r2SCAN meta-GGA predicts that tetragonal Nb-Al compound NbAl3 (I4/mmm, #139) (D0₂₂, (010)[100] shear, other stress components relaxed) has a shortest Nb-Al distance (among the unstrained crystal's neighbours, at the highest stress) of 2.51 Å, a longest Nb-Al distance (among the unstrained crystal's neighbours, at the highest stress) of 3.18 Å, a shortest Al-Al distance (among the unstrained crystal's neighbours, at the highest stress) of 2.51 Å and a longest Al-Al distance (among the unstrained crystal's neighbours, at the highest stress) of 3.18 Å.